[r²SCAN+SOC] SnPb2BaTe4 (P2/m) (remark: doubtful: it includes the strain energy of another functional's geometry): E_form = -0.76 eV per atom